DFT (PBE) predicts that CrN<sub>3</sub>TiZr (space group P3m1) has a volume of 10.2 Å³ per atom.

DFT (PBE) gives GaLi<sub>2</sub>SbZn<sub>2</sub> (space group Pm) a volume of 18.6 Å³ per atom.